Calculated properties

When a perovskite cell of 8 SrHfO3 units with 6 of its hafnium atoms replaced by tin (SQS, no configurational averaging, zero stress, space group: P-1) is calculated with r2SCAN+rVV10 (remark: not checked against measurements), the largest displacement of O from its ideal site is 0.40 Å.
We ran r2SCAN+rVV10 on a perovskite cell of 8 SrHfO3 units with 4 of its hafnium atoms replaced by tin (SQS, no configurational averaging, zero stress, space group: P-1) (remark: not checked against measurements) and found that its largest displacement of O from its ideal site is 0.41 Å.
When a (110)-oriented SrTiO3/SrHfO3 perovskite superlattice (2 cation layers alternating with 2, unstressed Pc phase) is calculated with r2SCAN+rVV10 (remark: not checked against measurements), the largest displacement of O from its ideal site is 0.41 Å.
We ran r2SCAN+rVV10 on perovskite SrHfO3 with K substituting for 2 Sr and 1 missing O per 8 formula units (most stable configuration found, stress-free, Pm symmetry) (remark: not checked against measurements) and found that its largest displacement of O from its ideal site is 0.43 Å.
We ran r2SCAN+rVV10 on BaZrO3 perovskite with 1 Zn on Zr sites and 1 oxygen vacancy per 8 f.u. (lowest-energy arrangement identified, zero stress, space group Cm (No. 8)) (remark: not checked against measurements; its symmetry isn't settled) and found that its largest displacement of O from its ideal site is 0.18 Å.
We ran r2SCAN+rVV10 on a perovskite cell of 8 BaTiO3 units with 4 of its barium atoms replaced by lead (SQS, no configurational averaging, zero stress, space group: P42mc) (remark: not checked against measurements) and found that its largest displacement of O from its ideal site is 0.06 Å.